Formula & Space group & System & Method & Remark & Substitution energy [eV] \\
\hline
Pb3SnS4 & Pmn21 & N substituting for S (site 2 of 3), 1 in 16 & HSE06 & doubtful: it includes the strain energy of another functional's geometry & 3.42 \\
La5Sb3 & P63/mcm & Bi substituting for Sb, 1 in 12 & PBEsol & - & 0.45 \\
Ca$_4$MgIn$_3$ & #166 & silver replacing magnesium (AgMg), 1 in 4 & PBEsol & - & -0.17 \\
Ba$_2$CaMg$_3$ & #123 & strontium replacing calcium (SrCa), 1 in 4 & r²SCAN & - & 0.04 \\
MgCoCrS$_4$ & #74 & aluminum replacing chromium (AlCr), 1 in 4 & HSE06 & doubtful: it includes the strain energy of another functional's geometry & -0.45 \\
CoNiAs & #216 & manganese replacing cobalt (MnCo), 1 in 8 & PBEsol & - & 0.20 \\
MgTiCu$_4$In$_2$ & #123 & vanadium replacing titanium, 1 in 4 & r²SCAN & - & 1.17 \\
Ni$_6$AgS$_8$ & #148 & selenium replacing sulfur (SeS) (next to 1 Ag and 3 Ni), 1 in 16 & PBEsol & - & 0.31 \\
HfPdCuIn & F-43m & Au substituting for Pd, 1 in 8 & MS-B86bl & doubtful: it includes the strain energy of another functional's geometry & 0.45 \\
ThPo2Br2 & C2/m & S substituting for Br, 1 in 12 & r²SCAN & - & 0.85 \\
WMn$_4$Al & #216 & iron replacing manganese (FeMn), 1 in 16 & r²SCAN & doubtful: it includes the strain energy of another functional's geometry & -0.11 \\
SnPtS$_3$Te & #156 & nitrogen replacing sulfur (NS) (site 2 of 3), 1 in 12 & r²SCAN+rVV10 & - & 3.65 \\
CeIrGe3 & I4mm & Al substituting for Ge (4-fold site), 1 in 15 & PBEsol & - & -0.28 \\
PtIn$_2$ & #225 & cadmium replacing platinum (CdPt), 1 in 8 & MACE-MPA-0 (machine-learned potential) & - & 1.74 \\
ScAs$_3$S$_6$ & #11 & phosphorus replacing arsenic (PAs) (site 1 of 3), 1 in 12 & r²SCAN+D3(BJ) & doubtful: the cells may differ in a second way, such as a distortion that only some of them made, so their differences needn't come from the stated change & 0.14 \\
ordered In$_{0.5}$Ga$_{0.5}$Se$_{0.875}$Te$_{0.125}$ & #6 & zinc replacing indium (ZnIn) (site 1 of 4), 1 in 8 & PET-OMat-S+D3(BJ) (machine-learned potential) & - & 0.34 \\
WTi2C2Si & P63/mmc & Sb substituting for Si, 1 in 8 & OFR2 & doubtful: it includes the strain energy of another functional's geometry & 0.57 \\
PbSn$_3$Te$_4$ & #65 & bismuth replacing tin (BiSn) (site 1 of 2), 1 in 12 & SevenNet-0 (machine-learned potential) & - & 0.29 \\
ScInS2 & P63/mmc & Te substituting for S, 1 in 16 & PBEsol & - & 1.25 \\
Fe2TlSe2 & I4/mmm & Cu substituting for Fe, 1 in 10 & PBEsol & - & 0.19 \\
Cd$_2$Hg$_4$ZnTe$_7$ & #8 & bismuth replacing tellurium (BiTe) (site 4 of 7), 1 in 21 & PET-MAD-S 1.6 (machine-learned potential) & - & 1.83 \\
ordered GeS$_{0.5}$Se$_{0.5}$ & #156 & bismuth replacing selenium (BiSe), 1 in 9 & LDA & doubtful: it includes the strain energy of another functional's geometry & 1.21 \\
ScAl$_2$ & #194 & tantalum replacing scandium (TaSc), 1 in 12 & MACE-MPA-0 (machine-learned potential) & - & 1.10 \\
K$_2$HfTeO$_6$ & #225 & niobium replacing hafnium (NbHf), 1 in 4 & PBEsol & - & 2.74 \\